First-principles data

Task: estimate the r2SCAN meta-GGA result for Ca2TiRuO6 (space group #14).
Answer: states at the Fermi level 0.26 per eV per atom

Q: What does r2SCAN meta-GGA give for Y5PS5 (space group #12)?
A: The states at the Fermi level is 0.27 per eV per atom.

Task: estimate the r2SCAN meta-GGA result for Zr3Co2In2 (space group Cmmm).
Answer: states at the Fermi level 0.42 per eV per atom

Q: What does r2SCAN meta-GGA give for Sc2AgAu2 (space group #127)?
A: The states at the Fermi level is 0.57 per eV per atom.

Task: estimate the r2SCAN meta-GGA result for Ca2PtSn2 (space group C2/m).
Answer: states at the Fermi level 0.35 per eV per atom

Task: estimate the r2SCAN+rVV10 result for PbTe3 (space group I4/mmm).
Answer: states at the Fermi level 0.40 per eV per atom

Q: What does r2SCAN meta-GGA give for HfZrPdZn (space group #99)?
A: The states at the Fermi level is 0.70 per eV per atom.

Q: What does r2SCAN+U give for YAg3Ni4O12 (space group Im-3)?
A: The states at the Fermi level is 0.15 per eV per atom.

Task: estimate the r2SCAN meta-GGA result for CaZrZn (space group #139).
Answer: states at the Fermi level 0.75 per eV per atom

Task: estimate the r2SCAN meta-GGA result for ZrNi4Zn (space group #216).
Answer: states at the Fermi level 0.57 per eV per atom

Task: estimate the r2SCAN meta-GGA result for TaV3Ru4 (space group #166).
Answer: states at the Fermi level 0.80 per eV per atom

Task: estimate the r2SCAN meta-GGA result for MnRhZn (space group #8).
Answer: states at the Fermi level 0.35 per eV per atom